DFT results

According to DFT (PBEsol), scandium copper oxide (Sc3CuO) (space group Cmcm, no. 63) (pressurized to 4.5 GPa) has a density of states within about 0.2 eV of the Fermi level of 0.848 states/eV per atom.
At the r2SCAN meta-GGA level, rhodium palladium arsenide (RhPdAs) (space group P4/nmm, no. 129) (uniaxial [100] strain of +1.6%) shows a density of states within about 0.2 eV of the Fermi level of 0.146 states/eV per atom, an energy relative to the unstrained cell of 1.619 meV/atom and a uniaxial stress, positive in tension of 2.103 GPa.
At the r2SCAN+D3(BJ) level, VMo2S4Te2 (space group P3m1, no. 156) (cell parameters taken from WMo2S4Te2) shows a density of states within about 0.2 eV of the Fermi level of 0.202 states/eV per atom, a spin polarisation near the Fermi level of -7.58 % and a largest spin moment on one atom of 1.157 μB.
According to DFT-LDA, the Ca-Mg-Pd-Ga compound Ca2MgPd4Ga3 (space group P-4m2, no. 115) has a density of states within about 0.2 eV of the Fermi level of 0.440 states/eV per atom.